Simulation summary

3C-silicon carbide (F-43m, no. 216), W on the Si site (W_Si), q = +1, 1 unpaired spin, defect density 1e20 cm⁻³, without phonon-carrier scattering by r2SCAN + T-matrix and Boltzmann transport (remark: this method missed its lab check on dopants that give free carriers; the defect's scattering is probably a little low; leaves out scattering by the defect's spin or reorientation; the force constants are rough) => lattice thermal conductivity at 300 K (free paths limited by boundaries to 20 nm) 28.4 W/(m K), lattice thermal conductivity at 300 K (free paths limited by boundaries to 100 nm) 57.4 W/(m K), lattice thermal conductivity at 300 K (free paths limited by boundaries to 1000 nm) 83.0 W/(m K)
zincblende aluminum phosphide (F-43m, no. 216), B interstitial defect (B_i), defect charge +1, concentration 1e20 cm⁻³, carrier-phonon scattering not included by r2SCAN + T-matrix and Boltzmann transport (remark: this method missed its lab check on dopants that give free carriers; the defect's scattering is probably a little low) => lattice thermal conductivity at 300 K (free paths limited by boundaries to 20 nm) 10.7 W/(m K), lattice thermal conductivity at 300 K (free paths limited by boundaries to 100 nm) 20.6 W/(m K), lattice thermal conductivity at 300 K (free paths limited by boundaries to 1000 nm) 32.7 W/(m K)
wurtzite zinc oxide (P6_3mc, no. 186), Fe interstitial defect (Fe_i), charge state +3, 5 unpaired electrons, free-carrier scattering neglected, defect concentration 1 × 10²⁰ cm⁻³, directionally averaged by PBEsol (partly with r2SCAN force constants) + T-matrix and Boltzmann transport (remark: the same calculation in r2SCAN missed its lab check on dopants that give free carriers; the defect's scattering is probably a little low; leaves out scattering by the defect's spin or reorientation) => lattice thermal conductivity at 300 K (free paths limited by boundaries to 20 nm) 6.82 W/(m K), lattice thermal conductivity at 300 K (free paths limited by boundaries to 100 nm) 10.6 W/(m K), lattice thermal conductivity at 300 K (free paths limited by boundaries to 1000 nm) 15.1 W/(m K)